- clean Si0.25Ge0.75(001)-2×1, band of the rock of GeH3 bonded to Si (mixed with the motion of the slab's own bonds; 2 modes per cell) at the reacting site after the step GeH4(g) → GeH3* + H* (at the two atoms of one dimer (bare Si and bare Si)), 2.5 nm² cell: r2SCAN+rVV10 (remark: the product may have lower forms) harmonic wavenumber (intensity-weighted mean) 465 cm-1, harmonic wavenumber with D in place of H 379 cm-1
- the aqueous equilibrium [Ga(H2O)6]³⁺ + HS⁻ ⇌ [Ga(HS)(H2O)5]²⁺ + H2O, ligand, in any protonation state: sulfide: DLPNO-CCSD(T)/CBS//B3LYP-D4 plus ωB97M-V/SMD solvation with no outer waters (remark: the same calculation in ωB97M-V/SMD missed its lab check; the method's mean absolute error on like measurements is 9.5 log units) log10 of the binding constant at 25 °C 19.7
- interstitial H in amorphous Ga-Zn oxide (Ga:Zn = 1:2), 156-atom sample no. 7, Fermi level at the conduction band minimum, against ½H2: HSE06 hybrid DFT (remark: a learned potential made the glass; the activation energy is too high, to judge by measurements) lowest formation energy plus long-range migration barrier (charge +1) 0.50 eV
- alpha-Al₂O₃ (space group R3̄c), Al-site Fe (FeAl), charge -1, spin 2, about C1 symmetry, nucleus: Al with 6 O at 1.86 to 1.98 Å, 3.43 Å from the atom with the most spin: DD-PBE0 on HSE06 geometries (remark: the isotropic part lacks core polarization) isotropic ²⁷Al hyperfine coupling a 1.73 MHz, axial ²⁷Al hyperfine coupling b (A∥ = a + 2b) 0.59 MHz
- sinoite (Si₂ON₂), Si-site As (AsSi): r2SCAN with HSE06 band edges (remark: an unsure finite-size correction; the host's gap may be too narrow; this method missed its lab check) transition level above valence band (-1/-3) 5.63 eV, transition level below conduction band (-1/-3) 0.98 eV
- low-density amorphous InGaZnO₄ (4.75 g/cm³), Zn atom (bonded to 4 O; 3.39 Å from the defect) at interstitial H (charge +1; as a hydroxyl; nearest metals Zn at 2.4 Å, Zn at 2.4 Å, Ga at 2.7 Å, In at 2.9 Å and Zn at 3.4 Å): HSE06 on r2SCAN geometries (remark: such values missed their lab check; a learned potential made the glass; the sign means little, as η is near 1) quadrupole coupling C_Q of ⁶⁷Zn -34.3 MHz
- H elimination from cyclo[CH₂CH₂CH₂CHCHCH]* on Co(0001) to give chd* + H*, chd: 1,3-cyclohexadiene: optB88-vdW//rev-vdW-DF2 (remark: not checked against measurements) reaction energy (each species adsorbed separately) -0.04 eV
- fluorine replacing one aluminum atom in the outermost layer of the (110) surface of IrAl terminated by aluminum and iridium, F shifts off the site during geometry optimization: BEEF-vdW on rescaled rev-vdW-DF2 geometries (remark: the same calculation in rev-vdW-DF2 missed its lab check on pure metals) substitution energy (F taken from gaseous HF minus ½ H2, Al returned to solid Al) 2.19 eV, segregation energy (from the like site 4.4 Å deep, negative if this site is favored) -3.49 eV
- the gas-phase dissociation iBu → C3H6 + CH3, parent molecule: isobutyl radical: B2GP-PLYP-D3(BJ)//ωB97X-D3(BJ) (remark: not checked against measurements) bond dissociation energy at 0 K 0.87 eV
- Ge(100)-2×1 saturated with one OH and one H per dimer (OH groups aligned on one side of the row), band of the umbrella of CH3 bonded to N (6 modes per cell) at the reacting site after the step O-H* + Hf(NMe2)4 → O-Hf(NMe2)3* + HNMe2, cell area 1.3 nm²: r2SCAN+rVV10 (remark: not checked against measurements; this method's intensities are noisy on Si and Ge, and weak ones by twofold or more; the product may have lower forms) infrared intensity (per cell, field normal to the surface) 3.2 km/mol
- dissociative electron attachment to gas-phase H₂O₂ yielding OH⁻ + OH, parent molecule: hydrogen peroxide: CCSD(T)//ωB97X-D3(BJ) (remark: not checked against measurements) thermochemical threshold energy at 0 K 0.26 eV
- diamond cubic Si (space group Fd-3m), interstitial Nb, charge +2, spin 3/2, about Td symmetry, nucleus: Nb with 10 Si at 2.49 to 2.79 Å, part of the defect and with the most spin: PBEsol on HSE06 geometries (remark: sensitive to the k-mesh) net spin on the atom (in its Voronoi cell) 0.540 electrons
- SnF₄(001) slab, reaction SnCl* + F* + SiCl4(g) → SnCl2* + SiFCl3(g) at a top Sn atom (originally bonded to 6 F), 1.65 nm² surface cell: ωB97M-V//r2SCAN+rVV10 (remark: not checked against measurements; a state may be metastable) reaction energy of the ligand's uptake -0.13 eV
- MFM capacitor at 0 V (ferroelectric: tetragonal P4mm BaTiO₃ (001), both electrodes: V (001)), 16 cation planes thick, ending in TiO2 below and BaO above, bcc V strained to fit the film, abrupt single-domain model, polarized away from the top interface: spin-polarized r2SCAN+rVV10 on geometries relaxed without spin (remark: the same calculation in HSE06 missed its lab check; the electrode is strained by up to 5.9%; carriers spilled into the film in r2SCAN+rVV10, so barriers and fields reflect a pinned band edge, not the interface) electron barrier (interface that the polarization points away from) -0.38 eV, electron barrier (interface that the polarization points toward) -0.04 eV, hole barrier (interface that the polarization points away from) 2.60 eV, hole barrier (interface that the polarization points toward) 2.27 eV
- wurtzite GaN (space group P6₃mc), Ga-site Ta (TaGa): DD-RSH-CAM distance from the Ta atom to its nearest neighbour, N (charge +2) 1.94 Å, displacement of the Ta atom from the lattice site (charge +2) 0.04 Å, distance from the Ta atom to its nearest neighbour, N (charge +1) 1.97 Å, displacement of the Ta atom from the lattice site (charge +1) 0.11 Å
- a-SiO₂ (4.1 OH/nm²), band of the O-H stretch of OH bonded to Si (2 modes per cell) at the reacting site before the step O-H* + Si2Cl6 → O-Si(SiCl3)Cl2* + HCl (SiCl3 = trichlorosilyl), cell area 1.5 nm²: rev-vdW-DF2 (remark: not checked against measurements; one small patch, and a learned potential made the glass) infrared intensity (per cell, field normal to the surface) 61 km/mol
- amorphous In-Ga oxide (In:Ga = 1:5), O atom (bonded to 1 In and 2 Ga; 2.62 Å from the defect) at an O vacancy holding two H (charge +2; as one H on metal and a hydroxyl; the missing O was bonded to 1 In and 3 Ga; nearest metals Ga at 1.9 Å, Ga at 2.2 Å, Ga at 2.3 Å, In at 2.5 Å and Ga at 3.6 Å): HSE06 on r2SCAN geometries (remark: such values missed their lab check; a learned potential made the glass) quadrupole coupling C_Q of ¹⁷O 6.00 MHz
- gold interstitial in amorphous W₂N, largest interstitial voids as initial sites, relaxed, arithmetic mean over sites: r2SCAN meta-GGA (remark: a learned potential made the glass) Bader charge of Au (at the easiest hop's saddle) -0.79 e, Bader volume of Au (at the easiest hop's saddle) 20.8 Å³, magnetic moment of Au (at the easiest hop's saddle) 0.0 μB, distance from Au to its nearest atom (at the easiest hop's saddle) 2.39 Å
- wurtzite AlN co-doped with Be (16.7% of cation sites) and Zr (16.7% of cation sites), zero stress, one Al₃₂Be₈Zr₈N₄₈ special quasirandom structure (SQS), single-domain: DFT (PBEsol) (remark: the same calculation in r2SCAN+rVV10 missed its lab check) piezoelectric constant d33 15.7 pm/V, piezoelectric constant d31 -5.8 pm/V, piezoelectric constant d15 -2.1 pm/V, piezoelectric constant d33,f of a clamped film (along c) 9.71 pm/V
- stepped Si(001)-2x1:H surface, SB steps, rebonded edge structure, reaction H* + H* → H2(g) (recombinative desorption) at two neighbouring rebonded atoms at a step's foot (Ge-H and Ge-H), 4.73 nm² surface cell: transition-state theory on r2SCAN+rVV10 (remark: this method missed its lab check on barriers) log10 of the rate constant of crossing the barrier in s⁻¹ (400 °C) 2.0, log10 of the rate constant of crossing the barrier in s⁻¹ (600 °C) 4.9, log10 of the rate constant of crossing the barrier in s⁻¹ (800 °C) 6.7, log10 of the rate constant of crossing the barrier in s⁻¹ (1000 °C) 8.0
- an isolated pair of neutral I and Ta atoms, lowest electronic state found, relative to the separate atoms: scalar-relativistic ωB97M-V (remark: not checked against measurements) interaction energy (0.4 Å apart) 8369.9 eV, interaction energy (0.45 Å apart) 5776.9 eV, interaction energy (0.5 Å apart) 4120.8 eV, interaction energy (0.6 Å apart) 2252.1 eV, interaction energy (0.7 Å apart) 1287.9 eV, interaction energy (0.8 Å apart) 762.6 eV
- gas-phase dissociative ionization e⁻ + GaMe(OH2) → Ga(OH2)⁺ + CH3 + 2 e⁻: ωB97M-V//ωB97X-D3(BJ) (remark: not checked against measurements) thermochemical threshold energy at 0 K 7.75 eV
- clean Mo(110) compared with amorphous SiO₂ with an OH density of 4.1 nm⁻², initial uptake of Mo(CO)6 after the inhibitor acetylacetone (enol) (100 Pa; a full layer wherever it stays), 10 Pa precursor partial pressure: transition-state theory on rev-vdW-DF2//r2SCAN+rVV10 (no better than guessing on published processes) (remark: this method missed its lab check on sticking probabilities; first steps on ideal surfaces, not a film's selectivity; one patch of a glass that a learned potential made; the limits are for a further step that takes 1 s or no time; the slab has a lower form; this approach missed its lab check on selectivity; uptake on Mo(110) is rough) lower limit of log10 of the uptake rate on Mo(110) over that on SiO2 (150 °C) -15.5, lower limit of log10 of the uptake rate on Mo(110) over that on SiO2 (250 °C) -15.0, lower limit of log10 of the uptake rate on Mo(110) over that on SiO2 (350 °C) -13.1, upper limit of log10 of the uptake rate on Mo(110) over that on SiO2 (150 °C) -7.6, upper limit of log10 of the uptake rate on Mo(110) over that on SiO2 (250 °C) -6.8, upper limit of log10 of the uptake rate on Mo(110) over that on SiO2 (350 °C) -6.2
- CH₃C(C)CC(CH₃)CO* → CH₃C(C)CCCH₃* + CO* on Ru(101̄1): r2SCAN+rVV10//rev-vdW-DF2 (remark: not checked against measurements) reaction energy (each species adsorbed separately) -0.32 eV